Computed values

HSE06 on r2SCAN geometries gives a Ga atom (bonded to 5 O; 4.00 Å from the defect) at an O vacancy (charge 0; the missing O was bonded to 3 Ga; nearest metals Ga at 1.5 Å, Ga at 1.6 Å, Ga at 2.1 Å, Ga at 3.6 Å and Ga at 3.7 Å) in amorphous Ga-Zn oxide (Ga:Zn = 5:1) (remark: such values missed their lab check; a learned potential made the glass) a C_Q (e²qQ/h) of ⁷¹Ga of 13.1 MHz.